TiMoSiC₃ (P3m1, trigonal) | DFT-HSE06 | cell volume per atom: 11.9 A^3/atom